The (110) surface of NaTl (sodium thallide) in Cmcm was studied in r2SCAN+rVV10, where its surface energy equals 0.4 J/m2.
a MgBe2Te3(22-1) slab in Cc was studied in DFT-r2SCAN, where its surface energy equals 0.5 J/m2.
Within DFT-r2SCAN, a magnesium aluminium oxide spinel(311) slab in Fd-3m (remark: may be polar) is found to have a surface energy of 2.0 J/m2. In the lab, MgAl2O4 (spinel, Fd-3m) shows a mean surface energy of 1.8 J/m² (surface enthalpy, derived indirectly, oxide melt solution calorimetry).
Within DFT-r2SCAN, the (10-10) surface of Sc3InN2 in P63/mmc is found to have a surface energy of 1.3 J/m2.
Within DFT-r2SCAN, a scheelite-type scandium orthovanadate(001) slab is found to have a surface energy of 0.7 J/m2.
a Cu3In(001) slab in Pmmn was studied in DFT-r2SCAN, where its surface energy equals 1.0 J/m2.
Within r2SCAN+rVV10, an Y4ZnTe3(010) slab in Cmmm is found to have a surface energy of 0.7 J/m2.
a Fe13Rh3(212) slab in P4/mmm was studied in DFT-r2SCAN, where its surface energy equals 2.6 J/m2.
Within r2SCAN+rVV10, the (011) surface of Ta3Ni7 in P-1 (no spin) is found to have a surface energy of 3.1 J/m2.
Within DFT-r2SCAN, the (311) surface of LaMg3Ga2 in C2/m is found to have a surface energy of 0.9 J/m2.
Within r2SCAN+rVV10, an ordered Hf0.5Zr0.5Se0.5S2.5(001) slab in Pm is found to have a surface energy of 0.2 J/m2.
a RaSc2F8(11-1) slab in C2/m was studied in DFT-r2SCAN, where its surface energy equals 0.3 J/m2.